Calculated properties

Compound & Case & Theory & Remark & Result \\
\hline
the gas-phase reaction Al(CH3)ClI → AlI + CH3Cl & - & RPBE//PBE0-D3(BJ) & the same calculation in ωB97M-V missed its lab check on main-group barriers & activation enthalpy at 298 K (one step) 373.6 kJ mol⁻¹ \\
gas-phase reaction V(NtBu)(OtBu)3 → V(NtBu)(OH)(OtBu)2 + Me2C=CH2 & - & r2SCAN-D4//PBE0-D3(BJ) & not checked against measurements & enthalpy of activation at 298 K (one step) 199.4 kJ mol⁻¹ \\
gas-phase reaction Pb(OEt)2 → Pb(OH)(OEt) + C2H4 & - & ωB97M-V//PBE0-D3(BJ) & not checked against measurements & enthalpy of activation at 298 K (one step) 250.8 kJ mol⁻¹; single-step Gibbs free energy barrier at 298 K and 1 bar 250 kJ mol⁻¹; single-step Gibbs free energy barrier at 500 K and 1 bar 249 kJ mol⁻¹; single-step Gibbs free energy barrier at 700 K and 1 bar 247 kJ mol⁻¹ \\
the gas-phase oxidative addition IrCl(CO)2 + HCl → IrHCl2(CO)2 & - & r2SCAN-D4//ωB97X-D3(BJ) & the same calculation in ωB97M-V missed its lab check on activation energies & activation enthalpy at 298 K relative to the separated reactants on the singlet surface -39.1 kJ mol⁻¹ \\
the gas-phase oxidative addition Ru(C6H6) + H2O → RuH(C6H6)(OH) & - & PBE0-D3(BJ)//ωB97X-D3(BJ) (ωB97X-V for some structures) & the same calculation in ωB97M-V missed its lab check on activation energies & activation enthalpy at 298 K relative to the separated reactants on the singlet surface 24.9 kJ mol⁻¹ \\
gas-phase reaction B(nPr)3 → BH(nPr)2 + propene & - & r2SCAN-D4//ωB97M-V & the same calculation in ωB97M-V missed its lab check; the saddle lies below the separated products & enthalpy of activation at 298 K (one step) 111.0 kJ mol⁻¹ \\
the gas-phase reaction Si(CH3)3(NHSi(CH3)3) + Si(NH2)4 → Si(CH3)3(NHSi(NH2)3) + Si(CH3)3(NH2) & second reactant: a molecular model of an amino group; surface modeled: silicon nitride & ωB97M-V//ωB97X-D3(BJ) & not checked against measurements & activation enthalpy at 298 K relative to the separated reactants on the singlet surface 159.3 kJ mol⁻¹ \\
gas-phase ligand-exchange reaction AlH(CH3)2 + SiH2I2 → AlH(CH3)I + SiH2ICH3 & - & ωB97M-V//ωB97X-D3(BJ) & not checked against measurements & activation enthalpy at 298 K relative to the separated reactants on the singlet surface 72.9 kJ mol⁻¹ \\
the gas-phase reaction BMe2(nPr) → BHMe2 + propene & - & ωB97M(2)//ωB97M-V & the same calculation in ωB97M-V missed its lab check & enthalpy of activation at 298 K (one step) 132.0 kJ mol⁻¹ \\
the gas-phase reaction SiH3N(C(CH3)(NCH3))(CH3) → SiHN(C(CH3)(NCH3))(CH3) + H2 & - & ωB97M-V//PBE0-D3(BJ) & this method missed its lab check on main-group barriers & activation enthalpy at 298 K (one step) 239.4 kJ mol⁻¹ \\
gas-phase reaction SiH3Cl → SiH2 + HCl & - & PBE0-D3(BJ)//ωB97M-V & not checked against measurements; the saddle lies below the separated products & enthalpy of activation at 298 K (one step) 290.1 kJ mol⁻¹ \\
gas-phase reaction Ge(tBu)Cl3 → GeHCl3 + Me2C=CH2 & - & PBE0-D3(BJ) & not checked against measurements & enthalpy of activation at 298 K (one step) 349.7 kJ mol⁻¹; ΔS‡ (298 K, 1 bar), one step 1 J/(mol K) \\
gas-phase oxidative addition RhCp + NH3 → RhH(NH2)Cp & - & PW6B95-D3(BJ)//ωB97X-D3(BJ) & the same calculation in ωB97M-V missed its lab check on activation energies & ΔH‡ (298 K, triplet path, vs. separated reactants) 19.0 kJ mol⁻¹ \\
gas-phase reaction Zr(N(CH3)2)3Cp → Zr(CH3NCH2)(N(CH3)2)Cp + HN(CH3)2 & - & ωB97M-V//PBE0-D3(BJ) & this method missed its lab check on main-group barriers; the saddle lies below the separated products & activation enthalpy at 298 K (one step) 130.3 kJ mol⁻¹ \\
gas-phase oxidative addition MoCp2 + NH3 → MoH(NH2)Cp2 & - & PBE0-D3(BJ)//ωB97X-D3(BJ) & the same calculation in ωB97M-V missed its lab check on activation energies & ΔH‡ (298 K, triplet path, vs. separated reactants) 147.5 kJ mol⁻¹ \\
gas-phase reaction Sb(OiPr)3 → Sb(OH)(OiPr)2 + propene & - & ωB97M-V//PBE0-D3(BJ) & not checked against measurements & enthalpy of activation at 298 K (one step) 243.0 kJ mol⁻¹; single-step Gibbs free energy barrier at 298 K and 1 bar 242 kJ mol⁻¹; single-step Gibbs free energy barrier at 500 K and 1 bar 241 kJ mol⁻¹; single-step Gibbs free energy barrier at 700 K and 1 bar 240 kJ mol⁻¹ \\
gas-phase reaction Co(acac)2 + HF → CoF(acac) + Hacac & acac: acetylacetonato & ωB97M(2)//PBE0-D3(BJ) & not checked against measurements; the saddle lies below the separated products; the barrier from the reactants' complex may be much higher & one-step barrier height in enthalpy at 298 K with respect to the free reactants 11.1 kJ mol⁻¹ \\
gas-phase reaction Al(CH3)Cl2 → AlCl + CH3Cl & - & r2SCAN+rVV10//PBE0-D3(BJ) & the same calculation in ωB97M-V missed its lab check on main-group barriers & activation enthalpy at 298 K (one step) 414.1 kJ mol⁻¹ \\
the gas-phase reaction La(iBu)3 → LaH(iBu)2 + Me2C=CH2 & - & r2SCAN-D4//PBE0-D3(BJ) & not checked against measurements; the saddle lies below the separated products & enthalpy of activation at 298 K (one step) 67.2 kJ mol⁻¹ \\
gas-phase reaction WCl5 + H2O → WCl4(OH) + HCl & - & ωB97M-V//PBE0-D3(BJ) & not checked against measurements; spin-orbit coupling is treated only roughly; the barrier from the reactants' complex may be much higher & one-step barrier height in enthalpy at 298 K with respect to the free reactants 9.9 kJ mol⁻¹; Δ‡G (one step, 298 K, 1 bar, from separated reactants) 53 kJ mol⁻¹; Δ‡G (one step, 500 K, 1 bar, from separated reactants) 82 kJ mol⁻¹; Δ‡G (one step, 700 K, 1 bar, from separated reactants) 111 kJ mol⁻¹ \\
gas-phase reaction MoOCl4 + Si(OH)(CH3)(OSiH3)2 → MoO(OSi(CH3)(OSiH3)2)Cl3 + HCl & second reactant: a molecular model of a silanol beside a methyl; surface modeled: a low-k organosilicate & r2SCAN-D4//ωB97X-D3(BJ) & not checked against measurements & activation enthalpy at 298 K relative to the separated reactants on the singlet surface -8.4 kJ mol⁻¹ \\
gas-phase ligand-exchange reaction AlF3 + Si2H6 → AlHF2 + SiH3SiH2F & - & PW6B95-D3(BJ)//ωB97X-D3(BJ) & not checked against measurements; the saddle lies below the separated products & activation enthalpy at 298 K relative to the separated reactants on the singlet surface 24.0 kJ mol⁻¹ \\
gas-phase reaction HN(CH3)2 + SiH(OSiH3)3 → H2 + Si(OSiH3)3(N(CH3)2) & second reactant: a molecular model of a hydride; surface modeled: silica & r2SCAN-D4//ωB97X-D3(BJ) & not checked against measurements & activation enthalpy at 298 K relative to the separated reactants on the singlet surface 92.0 kJ mol⁻¹ \\
gas-phase reaction Ru(iPr-amd)2(CO)2 + NH3 → Ru(NH2)(iPr-amd)(CO)2 + HiPr-amd & iPr-amd: N,N'-diisopropylacetamidinato & r2SCAN-D4//PBE0-D3(BJ) & not checked against measurements; the saddle lies below the separated products; the barrier from the reactants' complex may be much higher & one-step barrier height in enthalpy at 298 K with respect to the free reactants 8.9 kJ mol⁻¹ \\
gas-phase reaction BMe2(OMe) → BHMe2 + HCHO & - & ωB97M-V//PBE0-D3(BJ) & not checked against measurements & enthalpy of activation at 298 K (one step) 248.0 kJ mol⁻¹; single-step Gibbs free energy barrier at 298 K and 1 bar 250 kJ mol⁻¹; single-step Gibbs free energy barrier at 500 K and 1 bar 250 kJ mol⁻¹; single-step Gibbs free energy barrier at 700 K and 1 bar 251 kJ mol⁻¹ \\
gas-phase reaction GeH3(NHtBu) → GeH2 + tBuNH2 & - & CCSD(T)//PBE0-D3(BJ) & not checked against measurements & enthalpy of activation at 298 K (one step) 224.6 kJ mol⁻¹ \\
homogeneous gas reaction MoOF4 + SiH4 → MoH(SiH3O)F4 (addition route) & - & ωB97M-V//ωB97X-D3(BJ) & not checked against measurements & activation enthalpy at 298 K relative to the separated reactants on the singlet surface 138.4 kJ mol⁻¹ \\
gas-phase reaction Ru(cyclo[CHCHCHCHN])(EtCp) + Si(NH2)4 → Ru(NHSi(NH2)3)(EtCp) + cyclo[CHCHCHCHNH] & second reactant: a molecular model of an amino group; surface modeled: silicon nitride & ωB97M-V//ωB97X-D3(BJ) & not checked against measurements; the saddle lies below the separated products; another of the model's groups binds in the highest saddle, which may lie too low & activation enthalpy at 298 K relative to the separated reactants on the singlet surface 92.3 kJ mol⁻¹ \\
gas-phase reaction AlH(CH3)F → Al(CH2)F + H2 & - & rev-vdW-DF2//PBE0-D3(BJ) & the same calculation in ωB97M-V missed its lab check on main-group barriers & activation enthalpy at 298 K (one step) 281.5 kJ mol⁻¹ \\
gas-phase reaction SiH3(SMe) → SiH2 + MeSH & - & r2SCAN-D4//PBE0-D3(BJ) & not checked against measurements; the saddle lies below the separated products & enthalpy of activation at 298 K (one step) 231.7 kJ mol⁻¹ \\
gas-phase oxidative addition Pt(CH3)2(cod) + NH3 → PtH(CH3)2(NH2)(cod) & cod: 1,5-cyclooctadiene & r2SCAN-D4//ωB97X-D3(BJ) & the same calculation in ωB97M-V missed its lab check on activation energies & activation enthalpy at 298 K relative to the separated reactants on the singlet surface 188.4 kJ mol⁻¹ \\
gas-phase reaction CoCp(CO) + Si(OH)(CH3)(OSiH3)2 → CoH(OSi(CH3)(OSiH3)2)Cp(CO) & second reactant: a molecular model of a silanol beside a methyl; surface modeled: a low-k organosilicate & ωB97M-V//ωB97X-D3(BJ) & not checked against measurements & ΔH‡ (298 K, triplet path, vs. separated reactants) 112.7 kJ mol⁻¹ \\